Task: estimate the HSE06 result for TiLi2 [P6/mmm].
Answer: lowest optical phonon at the zone centre (negative if imaginary) 108.8 cm⁻¹